Ba2GeTe4 (#40); r²SCAN+rVV10 and r²SCAN (remark: signs depend on the cell's orientation); piezo constant e15 -0.51 C/m2; piezo constant e24 0.21 C/m2; piezo constant e31 -0.47 C/m2; piezo constant e32 0.06 C/m2; piezo constant e33 0.27 C/m2